Calculated properties

| Compound | Case | Functional | Remark | Result |
|---|---|---|---|---|
| reaction H2O* + O* → 2 OH* on Ni-terminated δ-Ni2Si(100) (axes b < a < c) precovered with 15.3 Si per nm² | 1.05 nm² cell | rev-vdW-DF2 | this method missed its lab check on clean surfaces' barriers; a lower minimum lies just before the saddle; the top lies below the separated reactants or products | activation barrier with respect to the separately adsorbed reactants -0.21 eV |
| Co replacing Si at the (131) twin boundary in C54-phase TiSi2 | substituting for Si 1.8 Å from the boundary plane, one solute atom per 0.73 nm², with a the shortest axis and c the longest | DFT (r2SCAN) | not checked against measurements | impurity segregation energy with respect to a substitutional lattice site in bulk TiSi2 (negative if bound) -0.49 eV |